crystal, system, method, remark, result
a-In-Zn-O (cation ratio In:Zn = 5:1), "In atom (bonded to 5 O; 3.35 Å from the defect) at an O vacancy holding two H (charge +2; as one H on metal and a hydroxyl; the missing O was bonded to 2 In and 1 Zn; nearest metals Zn at 1.8 Å, In at 2.2 Å, In at 2.5 Å, In at 3.4 Å and In at 3.4 Å)", LAK on r2SCAN geometries, "such values missed their lab check, which had only other elements; a learned potential made the glass", QCC C_Q for In-115 305 MHz
a-In-Zn-O (cation ratio In:Zn = 2:1), "In atom (bonded to 6 O; 2.72 Å from the defect) at interstitial H (charge -1; as H on metal; nearest metals Zn at 1.7 Å, In at 1.9 Å, In at 2.7 Å, In at 3.1 Å and In at 3.2 Å)", r²SCAN, "such values missed their lab check, which had only other elements; a learned potential made the glass; usually not the lowest form at this charge", QCC C_Q for In-115 -328 MHz; EFG asymmetry parameter η 0.16